Computed values

ScBr₃_ad → ScBr₂_ad + Br_ad on the (010) facet of ScSi terminated by both Sc and Si (axis lengths c < a < b) | rev-vdW-DF2 | Sc-Br distance in the transition state (breaking bond) 3.67 Å | magnitude of the transition state's imaginary frequency (rigid slab) 67 cm-1 | net Bader charge on the adsorbate in the transition state -0.96 e | zero-point correction to the forward barrier -0.01 eV
diamond cubic silicon, antimony at a substitutional site complexed with a carbon interstitial, in its lowest form at each charge | HSE06 | lowest principal value of the elastic dipole (positive if it expands the crystal) (charge +1, Fermi level at the valence band top) 3.6 eV | middle principal value of the elastic dipole (positive if it expands the crystal) (charge +1, Fermi level at the valence band top) 11.5 eV | highest principal value of the elastic dipole (positive if it expands the crystal) (charge +1, Fermi level at the valence band top) 22.4 eV
gaseous SiMe2(NH2)2, name: diaminodimethylsilane | binary-encounter-Bethe (BEB) theory on G0W0 levels//ωB97X-D3(BJ) (remark: not checked against measurements) | total electron-impact ionization cross section at 70 eV 15.5 Å² | total electron-impact ionization cross section at 100 eV 15.0 Å² | total electron-impact ionization cross section at 200 eV 11.8 Å² | total electron-impact ionization cross section at 500 eV 6.82 Å² | total electron-impact ionization cross section at 1000 eV 4.11 Å²
monoclinic ZrO2(010) between TiN(001) electrodes with 5.5 more O per nm², Ti atom (bonded to 1 O at 1.96 Å, 5 N at 2.02 to 2.35 Å and 1 F at 2.08 Å; bonded to the added F; in the electrode's outer plane) at F on O's site (2.0 Å into the monoclinic ZrO2(010) from the electrode's outer plane) in a stack | r²SCAN (remark: one small model of the interface) | Bader charge of Ti (ground state) 2.11 e
In₂O₃ in the amorphous state, O atom (neighbours In at 2.09 Å (which has 6 O), In at 2.12 Å (6 O), In at 2.16 Å (6 O), In at 2.26 Å (6 O)), defect-free, quenched sample 6 | r²SCAN (remark: not checked against measurements; a learned potential made the glass) | initial-state O 1s binding-energy shift (relative to its element's mean in the defect-free film) -0.17 eV
a bilayer of PtSSe (Se-Pt-S from the bottom) on PtS2 sliding from AbC AbC to AbC BcA stacking, sites lettered from the bottom, anions in capitals, strained to a common lattice | optB86b-vdW (remark: not checked against measurements) | lattice constant 3.582 Å | change in the electrostatic potential step (vacuum above minus below) -72.6 mV | switchable 2D polarization (half the magnitude of the change in the vertical dipole per area) 0.321 pC/m
Co(CO)₄ adsorbed on (100)-oriented CoSi with Co/Si termination after predeposition of 13.7 Si atoms/nm², 1.17 nm² cell | r2SCAN+rVV10//rev-vdW-DF2 (remark: the same calculation in rev-vdW-DF2 missed its lab check on clean surfaces; the surface itself rearranges; the slab's lower magnetic state isn't used) | adsorption energy (negative if bound) -2.41 eV
HfS₂, P-3m1 phase, with 2.08% of Hf replaced by V (3.1 × 10^20 cm^-3), bulk layered crystal, periodic array of neutral dopants, at the undoped r2SCAN+rVV10 lattice, no spin-orbit coupling | LAK on r2SCAN+rVV10 geometries (remark: not checked against measurements) | magnetic moment per dopant 1 μB | magnetic moment on V 1.08 μB | magnetic moment on V's neighbors -0.11 μB